rev-vdW-DF2 predicts that Ir(acac)(CO)2 adsorbed on Al/Ir-terminated IrAl(110) (acac: acetylacetonate) has a shortest Ir–Al bond length between adsorbate and surface of 2.45 Å, a shortest bond from adsorbate Ir to surface Ir of 2.77 Å, a shortest C–Ir bond length between adsorbate and surface of 1.98 Å, a longest C–C bond in the adsorbed species of 1.50 Å, a length of the Ir–O bond in the adsorbed state of 2.04 Å and a length of the longest C-O bond within the adsorbed species of 1.29 Å.